Computed values

1. [YF(H2O)7]2+ in water, snub disphenoid, spin singlet: B3LYP-D4/C-PCM with 12 explicit outer waters mean bond length ⟨Y–F⟩ 2.216 Å, average yttrium–water bond length 2.442 Å, H-bond count with outer waters (solute as donor) 14, number of hydrogen bonds donated to the solute by outer-shell water molecules 7